First-principles data

At the GW (G0W0 from r2SCAN) level, Ba2BiI (R-3m) shows a theoretical Eg^dir of 1.874 eV. According to PBEsol, Al4PAs3 (P-4m2) (under biaxial strain of +2% in the (001) plane) has a theoretical Eg^dir of 1.139 eV. At the SG4 level, SiTe (Cmc21) shows a theoretical Eg^dir of 0.382 eV. According to B1WC, Ga4AlP4Sb (Imm2) (-2% biaxial strain in the (001) plane) has a theoretical Eg^dir of 1.487 eV.